Calculated properties

orthorhombic TiAg4Al in Cmmm, no. 65 by GGA-PBEsol => volume 16.1 A^3/atom
rhombohedral Cd4SnS4Se in R3m, no. 160 by GGA-PBEsol => volume 20.9 A^3/atom
orthorhombic CuPSe in Pnma, no. 62 by MACE-MPA-0 (machine-learned potential) => volume 19.7 A^3/atom
monoclinic Pd2CuSn4 in C2/m, no. 12 by PET-MAD-S 1.6 (machine-learned potential) => volume 20.9 A^3/atom
orthorhombic LaRuIrAsP in C222_1, no. 20 by MACE-MPA-0 (machine-learned potential) (remark: doubtful: it relaxed to a cell whose proportions differ from the given one's by over 8%) => volume 18.1 A^3/atom
triclinic PdSeI2 in P-1, no. 2 by MACE-MPA-0+D3(BJ) (machine-learned potential) => volume 29.4 A^3/atom
triclinic Pt6Al7InSi in P1, no. 1 by MACE-MPA-0 (machine-learned potential) => volume 16.5 A^3/atom
orthorhombic Co5NiGa6 in Cmmm, no. 65 by GGA-PBEsol => volume 11.6 A^3/atom